Computed values

TaW4MoN6 (P-6m2), neutral C interstitial, 48-atom cell; rMS-RPBEl; density of states within about 0.4 eV of the Fermi energy 0.384 states/eV per atom
monoclinic Ti2Br3ClI2 (Pm, no. 6); N12 (remark: doubtful: the cells may differ in a second way, such as a distortion that only some of them made, so their differences needn't come from the stated change); density of states within about 0.4 eV of the Fermi energy 0.989 states/eV per atom
Ca2PtAu (P4/mmm), Cu substituting for Au, 1 in 8; GGA-PBEsol; density of states within about 0.4 eV of the Fermi energy 0.428 states/eV per atom
rhombohedral HfAs (hafnium arsenide) (R3m, no. 160), neutral As-site vacancy (site 2 of 2), simulation box of 28 atoms; GGA-PBEsol; density of states within about 0.4 eV of the Fermi energy 0.356 states/eV per atom
tetragonal Nb2WCrC2 (niobium tungsten chromium carbide) (P4mm, no. 99); LAK; density of states within about 0.4 eV of the Fermi energy 0.485 states/eV per atom
YZr3Al8 (R3m), neutral B interstitial, 36-atom cell; SG4; density of states within about 0.4 eV of the Fermi energy 0.436 states/eV per atom
L12 TiPd3, Cd-on-Pd substitution, substitution level 1/24; GGA-PBEsol; density of states within about 0.4 eV of the Fermi energy 1.123 states/eV per atom
Zr2TiIr2In3 (Amm2), Nb substituting for Zr, 1 in 6; GGA-PBEsol; density of states within about 0.4 eV of the Fermi energy 0.519 states/eV per atom
TaIr (Pmma); r²SCAN; density of states within about 0.4 eV of the Fermi energy 0.723 states/eV per atom
tetragonal Rh-Co-Ni compound Rh3CoNi12 (P4/mmm, no. 123); r2SCAN+rVV10; density of states within about 0.4 eV of the Fermi energy 1.098 states/eV per atom; spin polarization near E_F -67.32 %; largest single-site spin moment (m_max) 2.060 Bohr magnetons
orthorhombic TaW3S4Se4 (Pmm2, no. 25); r2SCAN+D3(BJ); density of states within about 0.4 eV of the Fermi energy 0.268 states/eV per atom
monoclinic PdNi2Se2 (palladium nickel selenide) (C2/m, no. 12); HSE; density of states within about 0.4 eV of the Fermi energy 0.498 states/eV per atom
LaZrGe (P4/nmm); LDA; density of states within about 0.4 eV of the Fermi energy 1.253 states/eV per atom
orthorhombic BaCu3O4 (barium copper oxide) (Cmmm, no. 65), Rb-on-Ba substitution, substitution level 1/4; GGA-PBEsol (remark: doubtful: the moment doesn't fit the electron count, so bands are partly filled on this k-mesh); density of states within about 0.4 eV of the Fermi energy 0.333 states/eV per atom; spin polarization near E_F 7.75 %; net μ_spin per cell 1.71 Bohr magnetons; largest single-site spin moment (m_max) 0.225 Bohr magnetons
V7Sn (I4/mmm); LDA; density of states within about 0.4 eV of the Fermi energy 1.239 states/eV per atom
rhombohedral Zr5P2S4 (R-3m, no. 166), C-on-P substitution, substitution level 1/6; r2SCAN+D3(BJ); density of states within about 0.4 eV of the Fermi energy 0.351 states/eV per atom
trigonal Zr5TiN6 (zirconium titanium nitride) (P-3m1, no. 164), neutral Ti-on-Zr antisite (site 1 of 3), simulation box of 36 atoms; r²SCAN; density of states within about 0.4 eV of the Fermi energy 0.351 states/eV per atom
monoclinic Ta-Zn-Al compound TaZn2Al5 (C2/m, no. 12), Hf-on-Ta substitution, substitution level 1/4; HSE; density of states within about 0.4 eV of the Fermi energy 0.303 states/eV per atom
monoclinic CaY2HfP4 (calcium yttrium hafnium phosphide) (P2/m, no. 10), neutral Y-site vacancy (site 2 of 2), simulation box of 32 atoms; r²SCAN; density of states within about 0.4 eV of the Fermi energy 0.342 states/eV per atom
trigonal Ca3Au2Zn2Sb4 (calcium gold zinc antimonide) (P-3m1, no. 164), neutral Sb-on-Zn antisite, simulation box of 44 atoms; PBEsol+D3(BJ); density of states within about 0.4 eV of the Fermi energy 0.180 states/eV per atom
InTe-II; LDA; density of states within about 0.4 eV of the Fermi energy 0.455 states/eV per atom
Ta4InC2As (P-6m2); HSEsol; density of states within about 0.4 eV of the Fermi energy 0.318 states/eV per atom
monoclinic NaTi5Se8 (sodium titanium selenide) (C2/m, no. 12), neutral native Se interstitial, simulation box of 28 atoms; rev-vdW-DF2; density of states within about 0.4 eV of the Fermi energy 0.677 states/eV per atom
rhombohedral Sc-Rh-Pt compound Sc3RhPt3 (R-3, no. 148), Zr-on-Sc substitution, x_Zr = 8.33%; HSE12s; density of states within about 0.4 eV of the Fermi energy 0.397 states/eV per atom
Ag2Zn7 (P-31m), neutral Ag vacancy, 27-atom cell; LDA; density of states within about 0.4 eV of the Fermi energy 0.305 states/eV per atom
Cr2C (I4/mcm); LAK; density of states within about 0.4 eV of the Fermi energy 0.778 states/eV per atom
hexagonal Ti-Ni compound Ti7Ni3 (P63mc, no. 186); r2SCAN+rVV10; density of states within about 0.4 eV of the Fermi energy 1.208 states/eV per atom
Cr3Si (Pm-3n), Ge substituting for Cr, 1 in 24; BEEF-vdW; density of states within about 0.4 eV of the Fermi energy 0.743 states/eV per atom
HfCo2Ga (P4/mmm), Al substituting for Co, 1 in 16; r²SCAN (remark: doubtful: the average over energy may be far from the value at the Fermi level itself, and can even change the other way); density of states within about 0.4 eV of the Fermi energy 0.613 states/eV per atom
SrCa8Mg4 (C2/m), Ta substituting for Ca (14-fold site), 1 in 16; HSE; density of states within about 0.4 eV of the Fermi energy 0.854 states/eV per atom
tetragonal Ti2Co2Ni2GaAl (P-4m2, no. 115), neutral Co-on-Ga antisite, simulation box of 32 atoms; r²SCAN; density of states within about 0.4 eV of the Fermi energy 0.391 states/eV per atom; spin polarization near E_F 29.04 %; net μ_spin per cell 17.97 Bohr magnetons; largest single-site spin moment (m_max) 2.100 Bohr magnetons
monoclinic NbMo4WCN5 (Pm, no. 6); GGA-PBEsol; density of states within about 0.4 eV of the Fermi energy 0.423 states/eV per atom; mixing enthalpy with respect to Pm NbW5CN5 and Pm NbMo5CN5 -10.19 meV atom⁻¹